At the PBEsol on HSE06 geometries level, the N_i–F_O complex in baddeleyite-type hafnium(IV) oxide (charge +1, spin 1/2, on the O site with 3 Hf at a mean 2.08 Å, about C1 symmetry, nucleus: Hf with 7 O at 2.07 to 2.29 Å and 1 N at 2.27 Å, 2.27 Å from the atom with the most spin) (remark: this charge is never the stable one) shows a ∫(ρ↑ − ρ↓) dV over the atom's Voronoi cell of -0.006 electrons.
According to r²SCAN+rVV10, the removal of one surface atom as InCl3(g) on HCl/InP(110) (6.1 molecules nm⁻² adsorbed on the clean surface) (1.47 nm² surface cell) (remark: not checked against measurements; a rebuilt layer, which a real surface needn't reach; an upper bound) has a removal energy of the most easily removed site found, with surface species providing any ligands of 3.60 eV.
At the ωB97M-V//ωB97X-D3(BJ) level, the gas-phase ion-pair formation e⁻ + BCl2(OPh) → BCl(OPh)⁺ + Cl⁻ + e⁻ (remark: not checked against measurements) shows a thermodynamic energy threshold E_thr at 0 K of 8.05 eV.
At the PBEsol at r²SCAN's lattice level, the C_i–C_Si complex in diamond cubic elemental silicon (charge 0, D2d symmetry, local vibrational mode: the highest of 3, mainly a stretch of C-C) (remark: the ground state's spin is unsure) shows a harmonic wavenumber for a supercell of 64 lattice sites with single-k-point sampling of 1159 cm^-1.
At the PBE0-D3(BJ) level, the gas-phase reaction SiH3N(C(CH3)(NCH3))(CH3) → SiHN(C(CH3)(NCH3))(CH3) + H2 (remark: the same calculation in ωB97M-V missed its lab check on main-group barriers) shows a transition-state enthalpy relative to reactants at 298 K, one step of 217.6 kJ/mol and an Eyring activation entropy at 298 K and 1 bar (single step) of 5 J/(mol K).
At the r²SCAN on r²SCAN+rVV10 geometries level, the reaction Si-O + HCl → Si-Cl + H-O of one molecule with one Si-O bond in fluorinated silicate glass (SiOF) containing 7 at.% F (Si36F8O68 cell) (representative scissile bond of 1.62 Å, attacked Si center 4-fold coordinated by O, departing O 2-fold by Si with a bond angle of 142°) (remark: barely checked against measurements; the glass is a bond-switching model; probably about 0.2 eV too low, to judge by coupled cluster on molecules; the highest of 2 saddles) shows a TS energy (relative to the isolated molecule and bare glass) of 1.86 eV and a barrier height from the molecule's lowest-energy configuration adjacent to the bond of 2.08 eV.
According to r²SCAN+rVV10 on rescaled rev-vdW-DF2 geometries, one Br atom replacing one Si atom 0.4 Å under the Si-terminated (10-12) face of TaSi2 (structural relaxation displaces bromine from the site) (remark: the same calculation in rev-vdW-DF2 missed its lab check on pure metals) has a substitution energy ΔE_sub (Br source: HBr gas minus 0.5 H2, Si sink: solid Si) of -1.26 eV and an energy of the impurity at this site relative to the same kind of site 4.2 Å deep (negative means more stable here) of -4.91 eV.
According to r2SCAN, [1-100] symmetric tilt grain boundary with (1 1 -2 12) boundary plane in hcp Ru has a radius of the largest interstitial hole, to the nearest nucleus of 2.17 Å.
At the r²SCAN+rVV10 level, the reaction Cl* + SiH4 → H* + SiH3Cl on Si0.5Ge0.5(100)-(2×1):Cl (1 Cl per dimer atom) (1.22 nm² supercell) (remark: one random arrangement of the alloy) shows a Si–Cl separation at the saddle point for the bond that forms of 2.60 Å, a H–Ge separation at the saddle point for the bond that forms of 1.69 Å, a Si–H separation at the saddle point for the bond that breaks of 1.65 Å, a Cl–Ge separation at the saddle point for the bond that breaks of 2.89 Å, a minimum possible magnitude of the transition state's imaginary frequency of 172 cm^-1 and a zero-point correction to the activation energy measured from the separated reactants of 0.02 eV.
According to CCSD(T)//ωB97X-D3(BJ), the gas-phase dissociative ionization e⁻ + nBuSH → CH2CH2SH + C2H5⁺ + 2 e⁻ (parent molecule: 1-butanethiol) (remark: not checked against measurements) has a thermodynamic energy threshold E_thr at 0 K of 11.79 eV.
According to harmonic transition-state theory on RPBE//rev-vdW-DF2, the reaction MoO2Br2* + AlH3* → AlH3Br* + MoO2Br* on Mo(110) (remark: a bond is so stretched that an adsorbate may be little more than its pieces; the path may rise further; only an estimate, as no saddle converged) has a log10 k_b (s⁻¹ per site, unit coverages) at 300 °C of 4.7.
According to binary-encounter-Bethe (BEB) theory on Hartree-Fock orbitals with an ωB97M-V threshold, gaseous CdCl2 (name: cadmium dichloride) (remark: not checked against measurements) has a total electron ionization cross section at 100 eV of 9.93 Å², a total electron ionization cross section at 200 eV of 7.99 Å², a total electron ionization cross section at 500 eV of 4.80 Å² and a total electron ionization cross section at 1000 eV of 2.95 Å².